First-principles data

monoclinic ZrO₂, N-vacancy pair (N_O–V_O) by HSE06 (remark: the host may rearrange around N_O–v_O(+7); N_O–v_O(+7) may not be converged) -> magnetic moment (q = +7) 0 Bohr magnetons
pyrochlore Y2Ge2O7 (space group Fd-3m), interstitial O by r²SCAN with HSE06 band edges -> N_unpaired (q = +2) 2, N_unpaired (q = +1) 1, N_unpaired (q = 0) 0.00, N_unpaired (q = -1) 1, N_unpaired (q = -2) 0.00